Calculated properties

| formula | symmetry | case | theory | remark | result |
|---|---|---|---|---|---|
| wurtzite AlN | P6₃mc | Hf_{Al}–V_{N} complex, charge 0, spin 1, about Cs symmetry, nucleus: Al with 3 N at 1.90 to 1.92 Å, 2.92 Å from the atom with the most spin, mean of 2 alike | HSE06 | - | quadrupole coupling constant C_Q(²⁷Al) 3.99 MHz; EFG asymmetry parameter η 0.86; N↑ − N↓ in the atom's Voronoi cell 0.226 electrons; spin-up minus spin-down s occupation in the atom's PAW sphere 0.022 electrons; N_p↑ − N_p↓ in the atom's PAW sphere 0.040 electrons; integrated d spin density inside the atomic PAW sphere 0.011 electrons |
| clean Pt(111) surface | - | surface Pt atom (bonded to 9 Pt, and to O of the adsorbate; 0.1 Å above the adsorbate-free surface's top heavy atom) beside intact adsorbed MoO2Cl2, adsorbate coverage of 0.94 per nm² | RPBE ΔSCF on r²SCAN+rVV10 geometries | its lab check passed, but had no case like this; partly dissociated, with a bond stretched by over 18% | Pt 4f7/2 core-level binding energy relative to E_F (calibrated against one experimental peak) 71.18 eV; Pt 4f7/2 binding energy shift relative to the substrate peak 0.12 eV |
| subsurface interstitial N under the stepped Mo(321) surface | - | the most weakly bound atom of an adsorbed layer of 5.4 N atoms/nm² (3 per cell), with the others left on the surface, most stable site 2.15 to 4.3 Å deep | rev-vdW-DF2 | a whole plane shifted sideways, so it may depend on the slab's size | lowest of the three vibrational frequencies of N (host atoms fixed) 423 cm-1; second lowest of the three N normal-mode frequencies in a rigid host 440 cm-1; ν_max(N) (highest of 3 modes, fixed host) 760 cm-1 |
| interstitial H near the interface of GeO2 on Ge(111) | - | 2.9 Å into the Ge from interface 1, bonded to 1 Ge at charge +1, bonded to 1 Ge at charge -1, Fermi level at the VBM of Ge, against H2 molecules | r2SCAN | one site in one model; its depth differs with its charge; not checked against measurements | defect formation energy E_f for q = +1 0.98 eV |
| amorphous Ga-Zn oxide (Ga:Zn = 1:1) | - | O atom (bonded to 2 Ga and 2 Zn; 3.15 Å from the defect) at interstitial H (charge -1; as H on metal; nearest metals Ga at 1.6 Å, Ga at 2.5 Å, Zn at 2.7 Å, Ga at 2.8 Å and Zn at 3.0 Å) | r2SCAN | not checked against measurements; a learned potential made the glass; usually not the lowest form at this charge; includes a lasting rearrangement of the glass; without the cell's charged background, about 0.2 eV higher per unit of positive charge; with the core hole its sign may differ | initial-state chemical shift of the O 1s binding energy from its mean in the defect-free film -0.57 eV; initial-state O 1s core-level binding energy shift relative to the same atom in the defect-free structure -0.39 eV |
| gas-phase abstraction Ru(chd)(CO)3 + F → Ru(cyclo[CH2CHCHCHCHCH])(CO)3 + HF | - | chd: 1,3-cyclohexadiene | ωB97M-V//ωB97X-D3(BJ) | this method missed its lab check on transition metals' reaction enthalpies | molar reaction enthalpy Δ_rH at T = 298 K -195.5 kJ/mol; Gibbs free energy of reaction at 100 °C and 1 bar -209.2 kJ/mol; Gibbs free energy of reaction at 200 °C and 1 bar -212.9 kJ/mol; Gibbs free energy of reaction at 300 °C and 1 bar -216.7 kJ/mol; Gibbs free energy of reaction at 400 °C and 1 bar -220.4 kJ/mol |
| ZrC | Fm3̄m | migration of the Li interstitial | RPBE on r²SCAN geometries | not checked against measurements | 3D migration barrier 1.36 eV; highest saddle-point energy along the Li diffusion path relative to bulk Li 4.62 eV |
| NiAl (CsCl prototype), Σ5 (210)[001] symmetric tilt GB, Cu on Al site | - | area per solute atom of 0.73 nm² | PBEsol | not checked against measurements | minimum segregation energy over all sites, relative to a substitutional site in bulk NiAl (negative if bound) -0.08 eV |
| (100) face of Si₀.₅Ge₀.₅, 2×1 reconstructed and covered with one hydrogen per dimer atom, after gaining 3.3 HF units per square nanometer | - | recoil ejection of SiHF from the surface, surface-normal impulse toward the vacuum on all of SiHF, linked to the slab by 2 Si–Ge bonds, its Si located 3.13 Å below the uppermost atom, 1.22 nm² cell at 0 K | RPBE on r²SCAN geometries | not checked against measurements | unrelaxed removal energy of neutral SiHF (all atoms fixed) 3.25 eV |
| zinc-blende GaP | F-43m | Ga on P's site, charge -1, spin 1/2, about Cs symmetry, nucleus: P with 4 Ga at 2.35 to 2.37 Å, 3.97 Å from the atom with the most spin | HSE06 | the isotropic part lacks core polarization | smallest-magnitude principal value of the ³¹P hyperfine tensor 24.6 MHz; ³¹P hyperfine parameter A_yy (principal value of intermediate magnitude) 26.9 MHz; ³¹P HFC A_zz (principal value of largest magnitude) 61.8 MHz |
| SiO2 on Si0.75Ge0.25(001) strained to Si | - | Si dangling bond (backed by two Si and one Ge, a model of the Pb1 centre) with added F near the interface, 1.0 Å into the Si0.75Ge0.25 from interface 1 | r2SCAN | one site in one model; shallow levels aren't counted; a lower structure may be missing | thermodynamically stable charge state for all Fermi levels in the Si₀.₇₅Ge₀.₂₅ gap 0.00 e |
| decomposition of N₂O* to N₂* + O* over Rh(111) in the presence of coadsorbed cyclopentadienyl (Cp) at 1.9 nm⁻² | - | 1.57 nm² surface supercell | harmonic transition-state theory on rev-vdW-DF2 | this method missed its lab check on clean surfaces' barriers | log10 of the forward rate coefficient in s⁻¹ at 200 °C 12.5; log10 of the forward rate coefficient in s⁻¹ at 300 °C 12.6; log10 of the forward rate coefficient in s⁻¹ at 400 °C 12.7; log10 of the reverse rate constant in s⁻¹ at 300 °C, per site at unit coverages -8.5; common logarithm of the reaction probability per surface collision from the gas phase at 300 °C, layer blocking not included 0.0 |
| clean Ir(111) surface | - | band of the symmetric C-H stretch of CH3 bonded to C (2 modes per cell) at the reacting site after the step ZnEt* → Zn* + Et* (earlier: ZnEt2 dissociates at its bond to Et), 1.0 nm² supercell | rev-vdW-DF2 | such values missed their lab check in r2SCAN+rVV10; the product may have lower forms | intensity-weighted mean harmonic frequency 2871 cm-1 |
| the reaction (CH3)2NNH2* → CH3N(CH2)NH2* + H* on Ru(0001) precovered with 11.8 F per nm² | - | 1.02 nm² cell | r²SCAN+rVV10//rev-vdW-DF2 | the same calculation in rev-vdW-DF2 missed its lab check on clean surfaces' barriers; the barrier may be too high, as the path starts above the reactants' lowest state | forward activation barrier from the adsorbed reactant 0.68 eV; coverage-induced shift of the transition-state energy from its clean-surface value, both relative to the gas phase -0.09 eV |
| AlCl₃ on the Al-terminated (101̄1) surface of Ni₂Al₃ | - | - | detailed balance with unit sticking on RPBE//rev-vdW-DF2 | the same calculation in rev-vdW-DF2 missed its lab check on binding energies | common logarithm of the desorption rate coefficient k_des in s⁻¹ at 200 °C -2.1; common logarithm of the desorption rate coefficient k_des in s⁻¹ at 300 °C 1.0; common logarithm of the desorption rate coefficient k_des in s⁻¹ at 400 °C 3.2 |
| Ge-I | - | Mnᵢ, at the measured lattice, charge +1, spin 2, about C3v symmetry, nucleus: Ge with 4 Ge at 2.45 to 2.51 Å and 1 Mn at 2.86 Å, 2.86 Å from the atom with the most spin, mean of 3 alike | DD-PBE0 on HSE06 geometries | the isotropic part lacks core polarization | a_iso(⁷³Ge) -3.06 MHz; ⁷³Ge axial hyperfine parameter b (defined by A∥ = a + 2b) -0.67 MHz |
| reaction SiF₃-OAl(OH)₂(H₂O) + OH⁻ (aqueous Si–O cleavage, Al silicate cluster model) | - | associative attack at 1 molar etchant, with 3 more water molecules included explicitly | PBE0-D3(BJ)/SMD//B3LYP-D4 | this method missed its lab check; the change with temperature is unreliable; rough, as its top isn't a saddle; the metal has fewer neighbors than in many solids, so may react far more easily than its film; the metal may hold too few waters; forms with a further bridge, which can be much lower, were left out | log10 of the Eyring rate constant per bond (s⁻¹) at 80 °C and 1 M etchant 8.0 |
| thermal ALD of Ni on Ni(111) from Ni(CH2CHCH2)2, then CH3CH2OH | - | doses: 10 Pa for 2 s then 100 Pa for 10 s, with 5 s purges | a mean-field microkinetic model on RPBE//rev-vdW-DF2 (worse than guessing on published processes) | this model missed its lab check; the model has no sink for the precursor's carbon, so any that stays limits growth; no growth of Ni; that may be false, as this functional puts deposition too far uphill | net Ni loading per cycle at T = 100 °C 0.00 atoms/nm² |
| quartz (SiO₂) | P3₂21 | Ge_{Si}–Liᵢ complex, charge 0, spin 1/2, about C1 symmetry, nucleus: Si with 4 O at 1.61 to 1.63 Å, 3.3 Å from the atom with the most spin | HSE06 | this charge is never the stable one; the isotropic part lacks core polarization | smallest-magnitude principal value of the ²⁹Si hyperfine tensor -9.79 MHz; ²⁹Si principal hyperfine coupling constant (intermediate in magnitude) -9.86 MHz; largest-magnitude principal value of the ²⁹Si hyperfine tensor -11.7 MHz |
| MoO₂Br₂* + SiCl₃* → MoO₂Br* + SiBrCl₃* on Mo/Si-terminated t-MoSi₂(110) | - | - | harmonic transition-state theory on rev-vdW-DF2 | this method missed its lab check on barriers | lg(k_f/s⁻¹) at 200 °C, site-normalised, unit coverages 5.1; lg(k_f/s⁻¹) at 300 °C, site-normalised, unit coverages 6.5; lg(k_f/s⁻¹) at 400 °C, site-normalised, unit coverages 7.5; log10 of the reverse rate constant in s⁻¹ at 300 °C, per site at unit coverages 10.0 |
| tetragonal P42/nmc HfO₂ co-doped with La on 3.12% of cation sites and H on 1.56% of anion sites | - | zero pressure, one Hf₃₁LaO₆₃H SQS | LDA | not checked against measurements | smallest of the three pseudocubic lattice parameters 5.022 angstrom; intermediate edge length of the pseudocubic cell 5.022 angstrom; max(a_pc, b_pc, c_pc) 5.115 angstrom |
| amorphous Ga-Zn oxide (Ga:Zn = 2:1) | - | O atom (bonded to 2 Ga and 1 Zn; 2.99 Å from the defect) at an O vacancy holding two H (charge 0; as two H on metals; the missing O was bonded to 3 Ga; nearest metals Ga at 1.8 Å, Ga at 2.1 Å, Ga at 2.2 Å, Zn at 3.4 Å and Ga at 3.5 Å) | HSE06 on r²SCAN geometries | such values missed their lab check; a learned potential made the glass | ¹⁷O quadrupolar coupling constant C_Q 4.85 MHz |
| zinc-blende GaAs | F4̄3m | Pt_{Ga}, charge -2, spin 1/2, about Cs symmetry, nucleus: As with 4 Ga at 2.45 to 2.47 Å, 6.1 Å from the atom with the most spin, mean of 2 alike | PBEsol on HSE06 geometries | the isotropic part lacks core polarization; in a test radical the isotropic part was over 25% off the all-electron value | ⁷⁵As isotropic hfcc 48.0 MHz; ⁷⁵As dipolar hyperfine coupling A_dip (A∥ = A_iso + 2A_dip) 9.00 MHz |
| H-saturated diamond(111) | - | neutral S atom on C's site, surface cell area 0.88 nm² | r²SCAN+rVV10 | a carrier lies partly on the slab's underside | Bader partial charge on sulfur in the outermost atomic layer 0.44 e; Bader charge of the S atom (in the top atomic layer, without that site's H) 0.14 e |